Simulation summary

Hg2 S1 Te4 Zn3 (R3m) / Stillinger-Weber (force field) / shear modulus (Hill average) 17.34 GPa / Young's modulus (Hill average) 46.83 GPa / elastic constant C11 71.13 GPa / elastic constant C12 39.75 GPa / elastic constant C13 40.17 GPa / elastic constant C33 89.42 GPa
Ge8 Pb1 Sn3 (Cm) / MACE-MPA-0 (machine-learned potential) / shear modulus (Hill average) 20.64 GPa / Young's modulus (Hill average) 54.62 GPa / highest zone-centre vibration of the computed cell 234.7 cm⁻¹ / energy of mixing from SnGe2 and PbGe2 in the Imma structure 8.688 meV/atom / Poisson's ratio (Hill average) 0.323 / longitudinal speed of sound in a polycrystal 3.698 km/s
Be3 Mg1 Se1 Te3 (R3m) / SevenNet-l3i5 (machine-learned potential) / shear modulus (Hill average) 16.52 GPa / Young's modulus (Hill average) 43.87 GPa / elastic constant C11 64.16 GPa / elastic constant C12 28.77 GPa / elastic constant C13 25.97 GPa / elastic constant C33 97.26 GPa
MgSnBi2 (I-42d) / PET-OMat-S (machine-learned potential) / shear modulus (Hill average) 9.33 GPa / Young's modulus (Hill average) 25.35 GPa / elastic constant C11 35.33 GPa / elastic constant C12 26.99 GPa / elastic constant C13 26.34 GPa / elastic constant C33 38.78 GPa
O2 Sb2 Se1 (I4/mmm) / DFT (PBEsol) / shear modulus (Hill average) 21.35 GPa / Young's modulus (Hill average) 59.59 GPa / elastic constant C11 178.1 GPa / elastic constant C12 94.51 GPa / elastic constant C13 49.47 GPa / elastic constant C33 133.6 GPa
Ga1 Mo1 Zn2 (P4/mmm) / PET-OMat-S (machine-learned potential) / shear modulus (Hill average) 35.80 GPa / Young's modulus (Hill average) 97.87 GPa / elastic constant C11 147.3 GPa / elastic constant C12 133.0 GPa / elastic constant C13 108.4 GPa / elastic constant C33 127.8 GPa
Cd4 Hg1 S3 Se2 (Imm2) / Stillinger-Weber (force field) / shear modulus (Hill average) 33.50 GPa / Young's modulus (Hill average) 84.56 GPa / Poisson's ratio (Hill average) 0.262 / longitudinal speed of sound in a polycrystal 4.241 km/s / transverse speed of sound in a polycrystal 2.408 km/s / elastic Debye temperature 269.1 K
Mn1 Pt4 Ti2 V1 (Cmmm) / SevenNet-l3i5 (machine-learned potential) / shear modulus (Hill average) 63.16 GPa / Young's modulus (Hill average) 169.8 GPa / Poisson's ratio (Hill average) 0.344 / longitudinal speed of sound in a polycrystal 4.429 km/s / transverse speed of sound in a polycrystal 2.160 km/s / elastic Debye temperature 292.6 K